## near-interface V_O for SiO2 on polar 4H-SiC faces, model 3, 5.3 Å from interface 1 on the amorphous SiO2 side, Si-face (0001) 4H-SiC/SiO2 interface, bonded to 2 Si atoms
hybrid DFT (HSE06) results
remark: one site in one model; not converged with the cell's size; this method missed its lab check
transition level above valence band of 4H-SiC (+2/0): 1.04 eV
transition level below conduction band of 4H-SiC (+2/0): 2.10 eV
transition level above valence band of amorphous SiO2 (+2/0): 3.71 eV
transition level below conduction band of amorphous SiO2 (+2/0): 3.76 eV